Computed values

NbRu$_{4}$Ge$_{3}$ (space group No. 139) by PET-OMat-S (machine-learned potential) -> compression modulus 209 GPa